Computed values

formula & space group & method & magnetization M [Bohr magnetons per atom] \\
\hline
Nb3V3Pt2 & Pmm2 & r2SCAN & 0.1 \\
Sr2YFe3O8 & P4/mmm & r2SCAN+U & 0.0 \\
Sc4Hf2Zr & Immm & r2SCAN & 0.1 \\
Na$_{2}$U$_{3}$Se$_{8}$ & #12 & r2SCAN+rVV10 & 0.2 \\
Co$_{2}$TaGa & #194 & r2SCAN & 0.0 \\
MgZrCu & #189 & r2SCAN & 0.2 \\
Sc$_{3}$CoGa$_{3}$ & #12 & r2SCAN & 0.0 \\
CsFe2SnBr8 & P1 & r2SCAN+U+rVV10 & 0.0 \\
potassium tetrachlorochromate(II) & #139 & r2SCAN+U+rVV10 & 0.6 \\
NbMnPd$_{2}$ & #123 & r2SCAN & 0.5 \\
Fe$_{4}$Ni$_{7}$Ir & #2 & r2SCAN & 1.4 \\
Rb$_{2}$NpS$_{4}$ & #139 & r2SCAN+rVV10 & 0.0 \\
cebaite Ba$_{3}$Ce$_{2}$(CO$_{3}$)$_{5}$F$_{2}$ & - & r2SCAN+U & 0.1 \\
La$_{3}$ReO$_{6}$Cl$_{3}$ & #176 & r2SCAN & 0.0 \\
Ta$_{2}$Mn$_{3}$Os & #166 & r2SCAN & 0.0 \\
Li3U3VSe8 & R-3m & r2SCAN & 0.7 \\